Calculated properties

| Formula | Symmetry | Method | Np spin moment magnitude (with SOC) [Bohr magnetons] | net μ_spin (SOC) [μB per formula unit] |
|---|---|---|---|---|
| Np1 O6 Tl1 V1 | C2 | r²SCAN+U | 0.75 | 0.93 |